DFT results

Within DFT-PBEsol, Mn2CoAl3 [P4/mmm] is found to have a lowest zone-centre optic mode frequency (negative when imaginary) of 158.1 cm-1.
AuAlF5 [P4/n] was studied in r2SCAN+D3(BJ), where its ρ_calc equals 5.364 g cm⁻³, its mean NN distance equals 1.788 Å, its cell parameter a equals 6.953 Å, its lattice parameter c equals 4.085 Å and its average distance from the Al site to its 4 nearest neighbors equals 1.687 Å.
Within DFT-r2SCAN, Mo2W7 [P-3m1] is found to have a DOS near EF (about ±0.2 eV) of 0.433 states/eV per atom.
Within LAK, ZrMo2 Laves phase is found to have a DOS near EF (about ±0.2 eV) of 0.508 states/eV per atom.